According to r²SCAN, ZnBe3Mo4N8 (space group R3m) has an E_form of -0.75 eV atom⁻¹. According to r²SCAN, IrOF4 (space group P-1, #2) has an average volume per atom of 14.5 Å3/atom.